[PBE] Sc2Ta2GaAs (110) surface (F222), 9.1 Å thin film: DOS within ~0.2 eV of E_F = 0.617 states/eV per atom
[PBEsol] YNiC2 (Amm2): DOS within ~0.2 eV of E_F = 0.315 states/eV per atom, average Fermi velocity = 3.561 10⁵ m/s
[PBEsol] AuAg2 (P-3m1): DOS within ~0.2 eV of E_F = 0.260 states/eV per atom, average Fermi velocity = 13.34 10⁵ m/s
[PBEsol] Cu4Al (R-3m), (10-11) surface, 6.8 Å film: DOS within ~0.2 eV of E_F = 0.319 states/eV per atom
[r²SCAN] Ta2ZnS4 (P-3m1) (remark: doubtful): DOS within ~0.2 eV of E_F = 0.128 states/eV per atom
[PBEsol] B2 CoGa (110) surface (Pm-3m), 12.2 Å thin film: DOS within ~0.2 eV of E_F = 0.611 states/eV per atom
[PBEsol] rutile VO2 (P42/mnm), (100) surface, 4.5 Å film: DOS within ~0.2 eV of E_F = 0.392 states/eV per atom, near-E_F spin polarization = 97.44 %, highest spin moment of any atom = 0.764 μB
[PBE] TiWCP (R3m), (11-20) surface, 4.7 Å film: DOS within ~0.2 eV of E_F = 0.544 states/eV per atom